Computed values

α-aluminum(III) oxide (space group #167), F incorporated on the O sublattice next to an O vacancy, charge 0, spin 1/2, about C1 symmetry, nucleus: Al with 3 O at 1.87 to 2.05 Å, with the most spin by PBEsol on HSE06 geometries => quadrupole coupling constant C_Q(²⁷Al) -11.6 MHz, site spin magnetisation (Voronoi-cell integration) 0.241 electrons